Computed values

Calculations on tetragonal RuV$_{2}$ in I4/mmm with r²SCAN yield an elastic constant C13 of 155.0 GPa, an elastic constant C33 of 442.1 GPa, an elastic constant C44 of 102.2 GPa, a Poisson's ratio (Hill average) of 0.307, a longitudinal speed of sound in a polycrystal of 6.889 km/s and a transverse speed of sound in a polycrystal of 3.634 km/s.